Computed values

Task: estimate the r²SCAN result for Al diffusion along the Σ13 (320)[001] symmetric tilt grain boundary in fcc Cu (remark: this method missed its lab check).
Answer: Em(Al_Cu–V_Cu) along [001] 0.72 eV, Em(Al_Cu–V_Cu) along [2-30] 1.32 eV, aluminum interstitial or interstitialcy migration barrier in the [001] direction 1.01 eV and aluminum interstitial or interstitialcy migration barrier in the [2-30] direction 1.51 eV